CoTeSe (space group Pca2₁, orthorhombic) was studied in r²SCAN, where its shear modulus μ equals 51 GPa and its Young's modulus E equals 125 GPa.